First-principles data

As3Ga5Te3 (Cm, monoclinic), temperature: 750; r2SCAN; lattice thermal conductivity along c at 750 K by the Boltzmann equation in r2SCAN 3.19 W/(m K)
SrCaSn intermetallic (Pnma, orthorhombic), temperature: 750; r2SCAN+rVV10; lattice thermal conductivity along c at 750 K by the Boltzmann equation in r2SCAN 0.86 W/(m K)